Simulation summary

formula	symmetry	method	mean distance from the Cs site to its first shell of neighbours [Å]
Cs2Ge2Se5	P2_1/c, monoclinic	HSE06	3.796